amorphous P₀.₈B₀.₂O₁.₆₇N₀.₄₂/4H-SiC heterojunction
functional: r2SCAN with hybrid band edges
remark: a learned potential made the glass; this method failed a lab check: barrier for electrons
conduction band offset (P₀.₈B₀.₂O₁.₆₇N₀.₄₂ relative to 4H-SiC): 3.98 eV

Ni₃Si contact to Si(110), with P segregation
functional: r2SCAN with HSE06 band edges
remark: this method failed its lab check
n-type Schottky barrier height: 0.32 eV
p-type Schottky barrier height: 0.80 eV

ScGa₂ contact to 3C-SiC(110)
functional: r2SCAN with HSE06 band edges
remark: this method failed its lab check
n-type Schottky barrier height: 0.66 eV
p-type Schottky barrier height: 1.57 eV

hexagonal AuSn(101̄0)/cubic Ba₂MgWO₆(100)
functional: r2SCAN+rVV10 with HSE06 band edges
remark: this method failed a lab check: a barrier's change between two metals on one substrate
n-type Schottky barrier height: 0.88 eV
p-type Schottky barrier height: 3.40 eV

delafossite PtCoO₂(0001)/hexagonal CuAlO₂(112̄0)
functional: r2SCAN+rVV10 with HSE06 band edges
remark: this method failed a lab check: a barrier's change between two metals on one substrate
n-type Schottky barrier height: 1.81 eV
p-type Schottky barrier height: 1.69 eV

WP₂ contact to AlN(0001̄)
functional: r2SCAN with HSE06 band edges
remark: this method failed its lab check
n-type Schottky barrier height: 2.38 eV
p-type Schottky barrier height: 3.23 eV

Pd₂Si contact to GaN(101̄0)
functional: r2SCAN with HSE06 band edges
remark: this method failed its lab check
n-type Schottky barrier height: 1.04 eV
p-type Schottky barrier height: 2.12 eV

P-3m1 Ta2C(01-11) on R-3m CuAlO2(01-12)
functional: r2SCAN+rVV10 with HSE06 band edges
remark: this method failed a lab check: a barrier's change between two metals on one substrate
n-type Schottky barrier height: 1.25 eV
p-type Schottky barrier height: 2.24 eV

TiPdGe contact to Ge(110)
functional: r2SCAN with HSE06 band edges
remark: this method failed its lab check
n-type Schottky barrier height: 0.51 eV
p-type Schottky barrier height: 0.14 eV

I4/mcm CuAl2(110) on P63/mmc MoTe2(0001)
functional: r2SCAN+rVV10 with HSE06 band edges
remark: this method failed a lab check: a barrier's change between two metals on one substrate
n-type Schottky barrier height: 0.29 eV
p-type Schottky barrier height: 0.92 eV

Fm-3m PaAs(100) on F-43m LiAlSi(110)
functional: r2SCAN+rVV10 with HSE06 band edges
remark: this method failed a lab check: a barrier's change between two metals on one substrate
n-type Schottky barrier height: 0.23 eV
p-type Schottky barrier height: 0.23 eV

fcc Pt(111)/orthorhombic BaZnOS(010)
functional: r2SCAN+rVV10 with HSE06 band edges
remark: this method failed a lab check: a barrier's change between two metals on one substrate
n-type Schottky barrier height: 1.49 eV
p-type Schottky barrier height: 1.89 eV

amorphous HfₓSi₁₋ₓO₂ (x = 0.6)/GaAs heterojunction
functional: r2SCAN with hybrid band edges
remark: a learned potential made the glass; this method failed its lab check
conduction band offset (Hf₀.₆Si₀.₄O₂ relative to GaAs): 2.735 eV
valence band offset (hole barrier): 3.408 eV

YCu2 on H-terminated diamond(111)
functional: r2SCAN with HSE06 band edges
remark: this method failed its lab check
n-type Schottky barrier height: 3.56 eV
p-type Schottky barrier height: 1.74 eV

amorphous Ti1O1.71N0.19 on 4H-SiC
functional: r2SCAN with hybrid band edges
remark: a learned potential made the glass; this method failed a lab check: barrier for electrons
conduction band offset (Ti₁O₁.₇₁N₀.₁₉ relative to 4H-SiC): -0.637 eV

L10 MnPt(110)/trigonal HfS₂(0001)
functional: r2SCAN+rVV10 with HSE06 band edges
remark: this method failed a lab check: a barrier's change between two metals on one substrate
n-type Schottky barrier height: 0.23 eV
p-type Schottky barrier height: 1.61 eV

Pb on BeTe(001)
functional: r2SCAN with HSE06 band edges
remark: this method failed a lab check: a barrier's change between two contacts on one III–V crystal; this method failed a lab check: a barrier's change between two nitrides or other such compounds on Si or Ge
n-type Schottky barrier height: 1.87 eV
p-type Schottky barrier height: 0.54 eV

tetragonal Cr₅B₃(001)/orthorhombic InI(010)
functional: r2SCAN+rVV10 with HSE06 band edges
remark: this method failed a lab check: a barrier's change between two metals on one substrate
n-type Schottky barrier height: 0.62 eV
p-type Schottky barrier height: 0.79 eV

cubic SrPd₂(100)/cubic NaBr(100)
functional: r2SCAN+rVV10 with HSE06 band edges
remark: this method failed a lab check: a barrier's change between two metals on one substrate
n-type Schottky barrier height: 1.26 eV
p-type Schottky barrier height: 4.08 eV

Ga(010) on a Sc₂O₃(110) substrate
functional: r2SCAN+rVV10 with HSE06 band edges
n-type Schottky barrier height: 2.15 eV

Ni(111) on a Ca-ended CaSnO₃(010) substrate
functional: r2SCAN+rVV10 with HSE06 band edges
n-type Schottky barrier height: 0.72 eV

ZrB₁₂ contact to 4H-SiC(0001̄)
functional: r2SCAN with HSE06 band edges
remark: this method failed its lab check
n-type Schottky barrier height: 1.70 eV
p-type Schottky barrier height: 1.43 eV

I4/m Zr5Te4(100) on F-43m GaN(110)
functional: r2SCAN+rVV10 with HSE06 band edges
remark: this method failed a lab check: a barrier's change between two metals on one substrate
n-type Schottky barrier height: 0.42 eV
p-type Schottky barrier height: 2.58 eV

Ti₃Ir contact to GaP(001)
functional: r2SCAN with HSE06 band edges
remark: this method failed its lab check
n-type Schottky barrier height: 1.08 eV
p-type Schottky barrier height: 1.15 eV